According to hybrid DFT (HSE06), P on Si's site next to a vacancy of C in 4H-SiC (P63mc) (4H polytype, charge 0, spin 1/2, on the quasi-cubic site of C and the quasi-cubic site of Si, about Cs symmetry, nucleus: C with 4 Si at 1.87 to 1.89 Å, 1.89 Å from the atom with the most spin, mean of 2 alike) has a principal ¹³C hyperfine value (smallest in size) of 15.8 MHz, a principal ¹³C hyperfine value (middle in size) of 16.1 MHz, a principal ¹³C hyperfine value (largest in size) of 26.7 MHz and a core-polarization part of the isotropic ¹³C hyperfine coupling of -2.91 MHz.